DFT results

formula, space group, system, functional, remark, result
titanium molybdenum silicide TiMoSi, P31m, -, r²SCAN, -, lattice constant a 6.904 angstrom; c lattice constant 3.270 angstrom
Nb₄TeS₅, Cm, -, SCAN+rVV10, -, density of states N(E) averaged over approximately E_F ± 0.4 eV 0.506 states/eV per atom
intermetallic Sc₄RhAu₂Ag, R-3m, "(11-20)-oriented surface, slab thickness = 9.4 Å", r²SCAN, -, density of states N(E) averaged over approximately E_F ± 0.2 eV 0.846 states/eV per atom
intermetallic La₄Ni₃Pb₄, R3, "substitutional strontium on the lanthanum site (7-fold site), 1 out of 12", r²SCAN, -, density of states N(E) averaged over approximately E_F ± 0.4 eV 0.655 states/eV per atom
Pd4AuSn, C2/m, -, rev-vdW-DF2, doubtful: it includes the strain energy of another functional's geometry, formation energy per atom -0.24 eV/atom
Al₂B₅N₇, R3m, "substitutional zinc on the boron site (site 2 of 5), 20% Zn doping", TASK, "doubtful: the moment doesn't fit the electron count, so bands are partly filled on this k-mesh", net spin magnetic moment per cell 0.714 μB; largest local magnetic moment (spin contribution) 0.542 μB
indium gallium arsenide In₄GaAs₅, I-4m2, "neutral gallium antisite on the indium site (site 1 of 2), 30-atom supercell", r²SCAN, -, average outward displacement of the defect's nearest neighbors -0.144 angstrom; largest displacement of a host atom 0.145 angstrom
intermetallic AgAl, R-3m, "substitutional tin on the aluminum site (next to 3 Ag and 9 Al), 1 out of 16", MGGAC, doubtful, density of states N(E) averaged over approximately E_F ± 0.4 eV 0.257 states/eV per atom
Sn₄SSe₇, -, "substitutional bismuth on the selenium site (site 7 of 7) in a sheet, 1 out of 21", HSE06, doubtful, WF 5.57 eV
Y3Se2S2, C2/m, -, MACE-MPA-0 (machine-learned potential), without LO-TO splitting, top zone-centre optical mode 266 cm^-1
sodium silver zirconium selenide NaAg₃ZrSe₄, P-43m, -, r2SCAN+rVV10, -, formation energy per atom -0.78 eV/atom
intermetallic Fe₅NiAl₆, Cmmm, "(010)-oriented surface, slab thickness = 12.1 Å", r²SCAN, -, net magnetization 0.52 Bohr magnetons per atom
Ti4RuAlN2, P-6m2, "(11-20) surface, 4.4 Å film", PBEsol, -, surface energy γ 2.56 J/m2
hexagonal tungsten disilicide, -, "substitutional aluminum on the tungsten site, 1 out of 9", HSE06, -, calculated HOMO-LUMO gap 0.000 eV
strontium ruthenium zinc phosphide SrRuZnP, P4/nmm, "neutral missing ruthenium atom, 32-atom supercell, elemental reference states", PET-MAD-S 1.6 (machine-learned potential), -, formation energy 1.93 eV
intermetallic TiRhCo₄, F-43m, "substitutional zirconium on the titanium site, 1 out of 4", r2SCAN+rVV10, doubtful, substitution energy E_sub -0.14 eV
BaMgAl2Si, Imm2, "(100) surface, 9.0 Å film", r2SCAN+D3(BJ), doubtful: it includes the strain energy of another functional's geometry, surface energy γ 0.87 J/m2
Ca3Pt2In3, P-62m, -, PET-OMat-S (machine-learned potential), -, V/N 25.5 Å^3/atom
vanadium indium fluoride VInF₃, Pm-3m, "substitutional titanium on the vanadium site, 1 out of 6", PBEsol, "doubtful: the moment doesn't fit the electron count, so bands are partly filled on this k-mesh", net spin magnetic moment per cell 1.399 μB; largest local magnetic moment (spin contribution) 2.313 μB
mercury zinc sulfide HgZnS₂, -, "film, in (100) orientation,, ca. 10 Å thick, in the ordered crystal's own setting, outermost S sites occupied by Te", PBEsol, -, electron affinity χ 4.13 eV
intermetallic Y₂IrGa₃, P6₃/mmc, "(10-10)-oriented surface, slab thickness = 4.7 Å", r²SCAN, -, density of states N(E) averaged over approximately E_F ± 0.2 eV 0.728 states/eV per atom
rubidium barium copper antimonide Rb₉BaCu₂Sb₄, P1, long dopant–dopant distance, PBEsol, "doubtful: the cells may differ in a second way, such as a distortion that only some of them made, so their differences needn't come from the stated change", pair interaction energy (negative = attractive) -0.923 eV
Cd₃ZnSe₃Te, Cm, "(010)-oriented surface, slab thickness = 8.6 Å", HSE06, -, calculated band gap E_g 2.42 eV
Pb₂CdO₂BrCl, P-1, -, LDA, -, hole effective mass (harmonic mean over directions) 1.151 m₀
intermetallic Zr₄NbPd₃, P4/mmm, "(110)-oriented surface, slab thickness = 4.8 Å", r2SCAN+D3(BJ), -, WF 3.83 eV
VW₂GeSi₅, I4mm, "neutral silicon antisite on the germanium site, 36-atom supercell", HSE06, -, density of states N(E) averaged over approximately E_F ± 0.4 eV 0.204 states/eV per atom
Ir2PtGe4, C2/m, "(001) surface, 5.6 Å film", r²SCAN, -, WF 4.58 eV
rhodium, -, "ruthenium on a lattice site, 1 out of 27", PBEsol, -, substitution energy E_sub -0.06 eV
ScO2, C2/m, "(010) surface, 5.0 Å film", r²SCAN, -, electron affinity χ 1.68 eV
GeSc₂Te₄, I-4m2, "(100)-oriented surface, slab thickness = 8.7 Å", r²SCAN, -, ⟨d_NN⟩ 2.800 angstrom; slab thickness between the outermost nuclei 6.931 angstrom; shortest interatomic distance 2.669 angstrom
intermetallic NbW, P4/nmm, -, MACE-MPA-0 (machine-learned potential), -, formation energy per atom -0.06 eV/atom
titanium rhodium arsenide TiRhAs, P31m, "substitutional manganese on the titanium site, 1 out of 9", r²SCAN, -, density of states N(E) averaged over approximately E_F ± 0.4 eV 0.686 states/eV per atom; spin polarisation of the electronic states near the Fermi level 3.04 %; net spin magnetic moment per cell 3.379 μB; largest local magnetic moment (spin contribution) 4.079 μB